Calculated properties

compound & symmetry & case & functional & shortest I-Ru distance [Å] & shortest I-Al distance [Å] & distance of I from the nearest ideal Al site (a vacated one) [Å] \\
\hline
RuAl & Pm3̄m & I bound to the Al vacancy, I next to 8 Ru and 6 Al & r2SCAN meta-GGA & 2.58 & 3.10 & 0.00 \\